Calculated properties

## cubic SrTiO3, neutral Ti-on-Sr antisite, 40-atom cell, μ_i = μ_i(pure element)
LDA results
defect formation energy: 5.35 eV

## wurtzite CuCl(11-20), film thickness 7.4 Å
GGA-PBEsol results
ionization energy: 5.36 eV